Simulation summary

1. MnFeGa2 [P4/mmm]: DFT (PBEsol) density of states within about 0.4 eV of the Fermi level 0.724 states/eV per atom, spin polarisation near the Fermi level -53.22 %, largest spin moment on one atom 2.467 μB